Within transition-state theory on r2SCAN+rVV10, RuO4 adsorbed on a full inhibitor layer of pivalic acid (bound by tBuCOOH → C5H9O2* + ½ H2; 3.9 per nm²), less one molecule per cell, on bare TiN(100) (1.78 nm² cell) (remark: not checked against measurements; its electronic state is in doubt; with estimated vibrations) is found to have an Arrhenius activation energy of molecular desorption at 250 °C of 4.70 eV, a log10 of the desorption prefactor of the molecularly adsorbed species in s⁻¹ at 250 °C of 17.8, a log10 k_des (k_des in s⁻¹) for desorption of the intact molecule at 150 °C of -38.2, a log10 k_des (k_des in s⁻¹) for desorption of the intact molecule at 250 °C of -27.5 and a log10 k_des (k_des in s⁻¹) for desorption of the intact molecule at 350 °C of -20.2.